| formula | symmetry | case | theory | remark | result | measured |
|---|---|---|---|---|---|---|
| hexagonal CsCu2Si | P63/mmc, No. 194 | - | r2SCAN+rVV10 | - | mass density 5.02 g/cm3; E_coh 3.51 eV per atom; total DOS at the Fermi energy 0.432 per eV per atom | - |
| orthorhombic BCaO4Sc | Pnma, No. 62 | - | DFT (r2SCAN) | - | mass density 3.29 g/cm3; formation energy with respect to competing phases -12 meV atom⁻¹; E_coh 6.74 eV per atom | - |
| tetragonal Ag2KS4Ta | I-42m, No. 121 | - | r2SCAN+rVV10 | - | cell volume per atom 24.3 Å^3/atom | - |
| ZnTe, doped with 10^17 cm⁻³ As, grown at 1000 °C with anion share 0.66 | - | - | Our DFT code (r2SCAN) | - | log₁₀(p/cm⁻³) 18.87; acceptor level EA 0.0447 eV; decimal logarithm of the solubility in atoms per cubic centimetre 20.04; supersaturation of the dopant -1.04 eV | - |
| tetragonal Mn2B (dimanganese boride) | I4/mcm, No. 140 | - | DFT (PBE) | - | mass density 7.55 g/cm3; formation energy with respect to competing phases 5 meV atom⁻¹; E_coh 5.08 eV per atom; total DOS at the Fermi energy 0.60 per eV per atom | density = 7.19 g/cm³ (CuAl2 type, X-ray density, X-ray diffraction) |
| orthorhombic Cs2O2Zn | Ibam, No. 72 | - | DFT (r2SCAN) | - | cell volume per atom 22.6 Å^3/atom | - |
| triclinic Be2Ca3F10 | P-1, No. 2 | - | r2SCAN+rVV10 | - | formation enthalpy -3.93 eV per atom | - |
| rhombohedral Ac3KP2Te2 | R-3m, No. 166 | - | hybrid DFT (HSE06) | - | computed electronic band gap 1.11 eV | - |
| hexagonal F4FrGa | P-62m, No. 189 | - | DFT (r2SCAN) | - | cell volume per atom 17.7 Å^3/atom | - |
| rhombohedral LuN2Sc | R-3m, No. 166 | - | TASK | - | computed offset of the lowest direct gap above the band gap from the TASK meta-GGA 0.85 eV | - |
| HfSb2 | Pnnm | - | DFT (r2SCAN) | - | net magnetic moment μ 0.00 Bohr magnetons per atom | - |
| zinc-doped GaAs with a dopant concentration of 10^20 cm⁻³, annealed at 600 °C after growth at 800 °C, an anion share of 0.7 and a hydrogen partial pressure of 10^−4 bar | - | - | VASP (PBEsol) | - | log₁₀(p/cm⁻³) 20.00; acceptor level EA 0.0212 eV; decimal logarithm of the compensation charge density in cm⁻³ 15.43; supersaturation of the dopant -0.457 eV | - |
| monoclinic Br6Pb2Pt | P21/c, No. 14 | - | r2SCAN+rVV10 | - | computed electronic band gap 1.96 eV | - |
| rhombohedral CdI3Sr | R-3, No. 148 | - | HSE06+D3 | - | formation enthalpy -1.23 eV per atom | - |
| MgO: MgO with 2 B and 1 N added, and 1 Mg and 1 O removed, in charge state +1, structure 8ac013 | - | - | Our DFT code (PBEsol) | - | energy change from the start -0.39 eV | - |
| trigonal GeO6SbSc | P312, No. 149 | - | DFT (r2SCAN) | - | cell volume per atom 11.1 Å^3/atom | - |
| Cu-doped GaSe (10^16.55 cm⁻³) grown at 900 °C with an anion share of 1 | - | - | Our DFT code (r2SCAN) | - | log₁₀(p/cm⁻³) 14.77; decimal logarithm of the compensation charge density in cm⁻³ 14.02; decimal logarithm of the solubility in atoms per cubic centimetre 18.12; supersaturation of the dopant -0.464 eV | - |
| Ba2NiSi3 | P-62m | (11-20) surface, another cut, no spin | DFT (r2SCAN) | - | surface formation energy 0.71 J/m² | - |
| tetragonal Cl4Cu2Sn | I422, No. 97 | - | hybrid DFT (HSE06) | - | computed electronic band gap 2.05 eV | - |
| CsRuAs | P4/nmm | (001) surface | DFT (PBE) | - | surface formation energy 0.05 J/m² | - |
| TmAgPo2 | P-421m | - | r2SCAN+rVV10 | - | cell volume per atom 30.4 Å^3/atom | - |
| tetragonal Al2Pt5Y | I4/mmm, No. 139 | - | DFT (r2SCAN) | - | cell volume per atom 15.8 Å^3/atom | - |
| trigonal CsLiWO4 (caesium lithium tungstate) | P31c, No. 159 | - | DFT (r2SCAN) | - | EST (electron) 1.04 eV; separation between the self-trapped electron level and the bottom of the conduction band 2.60 eV; W-site electron polaron level below the conduction band edge 2.60 eV | - |
| (001) monoclinic As2PtRuZr2 surface | P21/m, No. 11 | - | PET-MAD, on structures that it relaxed and DFT didn't | on (001), nearest to Pt and Zr | dissociative adsorption barrier of gas-phase N2 (MLIP, on MLIP-relaxed structures) 1.36 eV; ΔE‡(N2* dissociation, MLIP//MLIP) 2.11 eV; transition-state energy ETS for dissociative adsorption of N2 (ML force field for both relaxation and energies) 1.36 eV | - |